Simulation summary

compound, space group, system, functional, remark, formation energy E_f [eV]
monoclinic Al3InZn2O8, Cm, "neutral native Zn interstitial, 28-atom cell, from the pure elements", LDA, doubtful: it includes the strain energy of another functional's geometry, 3.7
SnGe2SiO8, Cmmm, "neutral O vacancy (next to 1 Ge, 1 Si and 1 Sn), 24-atom cell, from the pure elements", PBEsol, -, 4.5
trigonal TiS2, P-3m1, "neutral O at an interstitial site, 27-atom cell, S-rich", LDA, doubtful: it includes the strain energy of another functional's geometry, -0.8
orthorhombic SnHfO4, Cmmm, "neutral Hf-on-Sn antisite, under +1.6% of biaxial strain in the (100) plane ({110} on the underlying tetragonal axes), 24-atom cell, from the pure elements", PBE, doubtful, -5.6